1. h-BN, B monovacancy paired with interstitial H, at the measured lattice, charge -1, spin 1/2, about C2v symmetry, nucleus: B with 3 N at 1.41 to 1.48 Å, 1.41 Å from the atom with the most spin, mean of 2 alike: PBEsol on HSE06 geometries isotropic ¹¹B hyperfine coupling a 10.0 MHz, axial ¹¹B hyperfine coupling b (A∥ = a + 2b) 4.89 MHz, quadrupole coupling eQVzz/h of ¹¹B 3.19 MHz, net spin on the atom (in its Voronoi cell) 0.016 electrons
2. β-Si3N4, substitutional B impurity at the Si site paired with a N monovacancy, charge -1, spin 1/2, on the N site with 3 Si at a mean 1.73 Å, about Cs symmetry, nucleus: B with 3 N at 1.47 to 1.50 Å, part of the defect, 3.37 Å from the atom with the most spin: DD-PBE0 on HSE06 geometries (remark: this charge is never the stable one) isotropic ¹¹B hyperfine coupling a 0.16 MHz, axial ¹¹B hyperfine coupling b (A∥ = a + 2b) 0.76 MHz, quadrupole coupling eQVzz/h of ¹¹B 3.39 MHz, net spin on the atom (in its Voronoi cell) 0.011 electrons
3. 4H-SiC, interstitial B, 4H polytype, charge +2, spin 1/2, about C3v symmetry, nucleus: B with 3 C at 1.66 to 1.67 Å and 3 Si at 2.15 Å, part of the defect and with the most spin: DD-PBE0 on HSE06 geometries isotropic ¹¹B hyperfine coupling a 237 MHz, axial ¹¹B hyperfine coupling b (A∥ = a + 2b) 27.9 MHz, quadrupole coupling eQVzz/h of ¹¹B -0.41 MHz, net spin on the atom (in its Voronoi cell) 0.415 electrons
4. alpha-quartz SiO2, substitutional B impurity at the Si site paired with a substitutional Ge impurity at the Si site, charge +1, spin 1, about C1 symmetry, nucleus: B with 4 O at 1.41 to 1.46 Å, part of the defect, 1.46 Å from the atom with the most spin: DD-PBE0 on HSE06 geometries (remark: HSE06, which gave the structure, may spread the hole too far) isotropic ¹¹B hyperfine coupling a -22.4 MHz, axial ¹¹B hyperfine coupling b (A∥ = a + 2b) 1.24 MHz, quadrupole coupling eQVzz/h of ¹¹B -0.87 MHz, net spin on the atom (in its Voronoi cell) -0.044 electrons